r2SCAN ΔSCF gives a Ga atom (with a share of the trapped electrons; neighbours O at 1.86, 1.88 and 1.90 Å; nearest metal In at 2.50 Å; 2.56 Å from the defect) at interstitial H (charge -1; as a hydroxyl; nearest metals Ga at 2.3 Å, Ga at 2.4 Å, Ga at 2.6 Å, Ga at 3.0 Å and In at 3.3 Å) in amorphous oxide of In and Ga in the atomic ratio 1:2 (remark: not checked against measurements; a learned potential made the glass; metals trap two of the electrons, and in HSE06 such forms are almost never as stable as charge +1; without the cell's charged background, about 0.2 eV higher per unit of positive charge) a Ga 2p binding energy relative to the average for gallium in the defect-free film of -0.20 eV. HSE06 ΔSCF on r2SCAN geometries gives a Ga atom (neighbours O at 1.83, 1.84 and 1.85 Å; H at 1.52 Å; nearest metal Ga at 2.97 Å; 1.52 Å from the defect) at an O vacancy with one H 3.1 Å away (charge -1; as H on metal; the missing O was bonded to 1 In, 2 Ga and 1 Zn; the metals nearest to the vacant site are Zn at 1.6 Å, In at 2.0 Å, Ga at 2.3 Å, In at 3.2 Å and Ga at 3.4 Å) in low-density a-InGaZnO4 (ρ = 5.24 g/cm³) (remark: not checked against measurements; a learned potential made the glass; it may ionize in a larger cell; metals trap two of the electrons, and in HSE06 such forms are almost never as stable as charge +1; without the cell's charged background, about 0.2 eV higher per unit of positive charge) a Ga 2p binding energy relative to the average for gallium in the defect-free film of -0.49 eV. r2SCAN ΔSCF predicts that a Ga atom (neighbours O at 1.85, 1.86 and 1.91 Å; H at 1.54 Å; nearest metal Zn at 3.04 Å; 1.54 Å from the defect) at interstitial H (charge -1; as H on metal; nearest metals Ga at 1.5 Å, Zn at 2.2 Å, Ga at 2.7 Å, Ga at 3.2 Å and Zn at 3.7 Å) in amorphous oxide of Ga and Zn in the atomic ratio 2:1 (remark: not checked against measurements; a learned potential made the glass; usually not the lowest form at this charge; without the cell's charged background, about 0.2 eV higher per unit of positive charge) has a Ga 2p binding energy relative to the average for gallium in the defect-free film of 0.25 eV. r2SCAN ΔSCF gives a Ga atom (with a share of the trapped electrons; neighbours O at 1.85 and 1.88 Å; H at 1.60 Å; nearest metal In at 2.57 Å; 1.27 Å from the defect) at an O vacancy with one H 2.4 Å away (charge -1; as H on metal; the missing O was bonded to 1 In and 2 Ga; the metals nearest to the vacant site are Ga at 1.3 Å, In at 1.9 Å, Ga at 2.2 Å, Ga at 3.6 Å and In at 3.6 Å) in amorphous oxide of In and Ga in the atomic ratio 1:1 (remark: not checked against measurements; a learned potential made the glass; metals trap two of the electrons, and in HSE06 such forms are almost never as stable as charge +1; without the cell's charged background, about 0.2 eV higher per unit of positive charge) a Ga 2p binding energy relative to the average for gallium in the defect-free film of -0.71 eV. r2SCAN ΔSCF gives a Ga atom (neighbours O at 1.84, 1.85 and 1.93 Å; H at 1.71 Å; nearest metal Ga at 2.86 Å; 1.71 Å from the defect) at an O vacancy holding two H (charge +2; as one H on metal and a hydroxyl; the missing O was bonded to 2 Ga and 1 Zn; nearest metals Ga at 1.9 Å, Ga at 1.9 Å, Ga at 3.5 Å, Zn at 3.8 Å and Ga at 3.8 Å) in amorphous oxide of Ga and Zn in the atomic ratio 1:1 (remark: not checked against measurements; a learned potential made the glass; includes a lasting rearrangement of the glass; without the cell's charged background, about 0.2 eV higher per unit of positive charge) a Ga 2p binding energy relative to the average for gallium in the defect-free film of 0.63 eV. r2SCAN ΔSCF gives a Ga atom (with a share of the trapped electrons; neighbours O at 1.82, 1.86 and 2.05 Å; nearest metal In at 2.57 Å; 2.34 Å from the defect) at interstitial H (charge -1; as a hydroxyl; nearest metals Ga at 2.3 Å, Zn at 2.4 Å, Zn at 2.7 Å, In at 2.8 Å and Ga at 2.8 Å) in non-crystalline In–Ga–Zn oxide with [In]:[Ga]:[Zn] = 1:3:2 (remark: not checked against measurements; a learned potential made the glass; metals trap two of the electrons, and in HSE06 such forms are almost never as stable as charge +1; includes a lasting rearrangement of the glass; without the cell's charged background, about 0.2 eV higher per unit of positive charge) a Ga 2p binding energy relative to the average for gallium in the defect-free film of -0.21 eV. LAK ΔSCF on r2SCAN geometries predicts that a Ga atom (neighbours O at 1.81, 1.84, 1.89 and 1.96 Å; nearest metal Zn at 2.78 Å; 2.93 Å from the defect) at interstitial H (charge +1; as a hydroxyl; nearest metals Ga at 2.4 Å, Zn at 2.5 Å, Zn at 2.6 Å, Zn at 2.8 Å and Ga at 2.9 Å) in amorphous oxide of Ga and Zn in the atomic ratio 1:2 (remark: not checked against measurements; a learned potential made the glass; includes a lasting rearrangement of the glass; without the cell's charged background, about 0.2 eV higher per unit of positive charge) has a Ga 2p binding energy relative to the average for gallium in the defect-free film of 0.49 eV. HSE06 ΔSCF on r2SCAN geometries predicts that Ti_Ga in 3C-gallium(III) phosphide (charge +1, atom: Ga with 4 P at 2.35 to 2.39 Å, 3.9 Å from the defect) (remark: such values missed their lab check, which had only other elements; one k-point can split like atoms by about 0.3 eV) has a binding-energy shift of the Ga 2p photoemission peak from its position in the defect-free material of 0.33 eV.